DFT results

CsKPdO2 (space group No. 12); HSE06; calculated band gap 3.10 eV
Y2Au2S3O (space group No. 6); HISS+SOC; calculated band gap 2.93 eV
SrAs2O6 (space group No. 162); HSE06@PBE; calculated band gap 5.30 eV
Hf3ZrSe8 (space group P-3m1), at 2 GPa; r²SCAN+rVV10; calculated band gap 0.40 eV
SrCaAg4S4 (space group C2/m), on the lattice of BaCaAg4S4; DD-RSH-CAM; calculated band gap 2.16 eV
Mg3ZnSe4 (space group Amm2); HSE06; calculated band gap 3.17 eV
Sc6AlN7 (space group No. 71); r²SCAN+rVV10; calculated band gap 0.50 eV
Mg5ZnO6 (space group P-4m2), at 6 GPa; optPBE-vdW; calculated band gap 2.49 eV
Ca2AgSn (space group No. 225); LDA; calculated band gap 0.00 eV
MgNb2S6 (space group C2/m); HSE06; calculated band gap 2.05 eV
Ta2Ti2GeSi (space group No. 99); HSEsol; calculated band gap 0.00 eV
Hf2AgNi3Al2 (space group P-4m2); HISS+SOC; calculated band gap 0.00 eV
Hf2SiGe3N8 (space group No. 12); HSE06; calculated band gap 1.35 eV
R-Nb2O5 (space group No. 12), +5.4% shear strain between [010] and [001]; LDA; calculated band gap 2.19 eV; vs measured: unstrained Nb2O5 (phase not stated): band gap 3.48 eV
CdBe7S5Se3 (space group No. 156), +1% biaxial strain in the (0001) plane; DD-r²SCANH; calculated band gap 3.54 eV
Mg3Te2Se (space group Immm); HSE06; calculated band gap 1.14 eV